compound & symmetry & system & method & remark & top optical phonon [cm⁻¹] \\
\hline
indium aluminum nitride (InAlN$_{2}$) & P3m1 & at the lattice parameters of InGaN$_{2}$ & SevenNet-0 (machine-learned potential) & without LO-TO splitting & 632 \\